First-principles data

When Ca$_{\mathrm{K}}$ in K2NiF4-type dipotassium tetrafluorozincate is calculated with the study of a defect (r²SCAN, against HSE06's band edges, with one trapped carrier's self-interaction removed), the ΔH$_{f}$ of the defect at E$_{F}$ = E$_{VBM}$ + E$_{g}$/2 in its most favorable growth limit is 0.03 eV. When H$_{\mathrm{i}}$ in Lu$_{2}$MgTe$_{4}$ in Fd$\bar{3}$m is calculated with the study of a defect (r²SCAN+rVV10, against HSE06's band edges), the ΔH$_{f}$ of the defect at E$_{F}$ = E$_{VBM}$ + E$_{g}$/2 in its most favorable growth limit is 1.74 eV. We ran the study of a defect (r²SCAN+rVV10, against HSE06's band edges) on S$_{\mathrm{Cl}}$ in Na$_{2}$HfCl$_{6}$ (sodium hexachlorohafnate) in P2$_{1}$/c and found that its ΔH$_{f}$ of the defect at E$_{F}$ = E$_{VBM}$ + E$_{g}$/2 in its most favorable growth limit is 1.31 eV. When H$_{\mathrm{i}}$ in Tl$_{3}$BO$_{3}$ (thallium(I) orthoborate) in P6$_{3}$/m is calculated with the study of a defect (r²SCAN+rVV10, against HSE06's band edges), the ΔH$_{f}$ of the defect at E$_{F}$ = E$_{VBM}$ + E$_{g}$/2 in its most favorable growth limit is 1.10 eV. When H$_{\mathrm{i}}$ in CdBrCl in I4/m is calculated with the study of a defect (r²SCAN+rVV10, against HSE06's band edges), the ΔH$_{f}$ of the defect at E$_{F}$ = E$_{VBM}$ + E$_{g}$/2 in its most favorable growth limit is 1.26 eV. We ran the study of a defect (r²SCAN+rVV10, against HSE06's band edges, with one trapped carrier's self-interaction removed) on Sn on Sb's site in CsSbSe2 in P21/c and found that its ΔH$_{f}$ of the defect at E$_{F}$ = E$_{VBM}$ + E$_{g}$/2 in its most favorable growth limit is 0.36 eV. We ran the study of a defect (r²SCAN+rVV10, against HSE06's band edges) on Al on Ti's site in PbTiO3 in R-3 and found that its ΔH$_{f}$ of the defect at E$_{F}$ = E$_{VBM}$ + E$_{g}$/2 in its most favorable growth limit is -0.13 eV. We ran the study of a defect (r²SCAN, against HSE06's band edges) on H$_{\mathrm{i}}$ in K$_{2}$SnO$_{2}$ in P2$_{1}$2$_{1}$2$_{1}$ and found that its ΔH$_{f}$ of the defect at E$_{F}$ = E$_{VBM}$ + E$_{g}$/2 in its most favorable growth limit is 1.33 eV.